We ran BEEF-vdW on rhombohedral In₃Se₄ (space group R-3m, #166) (at 4 GPa) and found that its electronic density of states near the Fermi level (within about 0.2 eV) is 0.174 states/eV per atom.
We ran PET-OMat-S+D3(BJ) (machine-learned potential) on monoclinic NaAuTeSe₂ (space group C2/c, #15) (remark: without LO-TO splitting) and found that its ω_max(Γ) is 231 cm-1.
We ran r²SCAN on orthorhombic Ni₂Pd₄Ge₃ (space group Amm2, #38) (+2% biaxial strain in the (001) plane) and found that its cell length a is 3.234 Å, its lattice constant b is 12.09 Å, its lattice constant c is 6.590 Å, its mass density is 9.806 g cm⁻³, its avg. NN distance r_NN is 2.452 Å and its shortest Ni nearest-neighbour distance is 2.516 Å.
When tetragonal Pd₅AgSe (space group P4/mmm, #123) is calculated with optB88-vdW, the electronic density of states near the Fermi level (within about 0.2 eV) is 0.478 states/eV per atom.